Calculated properties

decomposition of surface-bound W(CH3)4 to surface-bound W(CH3)3 and CH3 on silicon-terminated tetragonal WSi2(112) by RPBE//rev-vdW-DF2 (remark: no saddle, as the path falls straight to the products) → energy of the proposed path's top above the adsorbed reactant 0.02 eV
initial intermediate in aqueous-phase In–O bond breaking by H2PO4⁻ in the In(OH)2(H2O)–OIn(OH)2(H2O) cluster model of In2O3, 3 further explicit waters, etchant at 1 mol/L, a path on which the metal first binds the new group; at this point: with the bond whole and a new group other than water on the metal by ωB97M-V/SMD//B3LYP-D4 → In-O Wiberg bond order (bond to the leaving group) 0.35, intrinsic atomic orbital charge on the central In 1.58 e, intrinsic atomic orbital charge on the leaving O -0.91 e